Calculated properties

When Mg2CdZn2S5 (R3m) is calculated with HSE06 (remark: without LO-TO splitting), the highest phonon wavenumber at q = 0 (without LO–TO splitting) is 405 cm-1.
We ran GFN1-xTB (tight binding) on B4N2PAs (R3m) (-1% uniaxial strain along [0001]) and found that its volume is 9 Å³/atom.
We ran PBEsol+D3(BJ)-ATM on GaAlBN3 (Imm2) and found that its static dielectric constant is 11.
We ran r²SCAN+SOC on Hf2ZrCN2 (P3m1) and found that its density of states N(E) averaged over approximately EF ± 0.2 eV is 0.260 states/eV per atom.
When Hf2PdAl3 (R-3m) (on the lattice of Hf2NiAl3) is calculated with r2SCAN, the ρ × λ parallel to the c axis is 11.47 10⁻¹⁶ Ω m².
We ran r2SCAN on Rb3At2IBr3Cl3 (Cm) and found that its average electron effective mass is 0.93 m₀.
When ordered BeSe0.25Te0.75 (P-4m2) is calculated with PBEsol, the average electron effective mass is 0.36 m₀.
We ran PBEsol on Ti2TaCu6 (P6/mmm) and found that its ΔEf is -0.1 eV atom⁻¹.